DFT results

formula	case	theory	result
orthorhombic HfO2 (space group Pbca, antipolar)	epitaxially strained to the (111) plane of the polar phase at +2% biaxial strain, in its own lowest-energy orientation	r2SCAN+rVV10	effective coordination number of hafnium 6.8; mean bond length at Hf sites 2.149 angstrom; effective coordination number of oxygen 3.5; mean bond length at O sites 2.148 angstrom
orthorhombic Hf0.5Zr0.5O2 (space group Pbca, antipolar)	in-plane cell vectors of the polar phase's (001) plane scaled by 0% biaxial strain, own orientation of lowest energy, one special quasi-random Hf16Zr16O64 cell	r2SCAN+rVV10	effective coordination number of hafnium 6.9; mean bond length at Hf sites 2.135 angstrom; effective coordination number of zirconium 6.8; mean bond length at Zr sites 2.147 angstrom; effective coordination number of oxygen 3.5; mean bond length at O sites 2.139 angstrom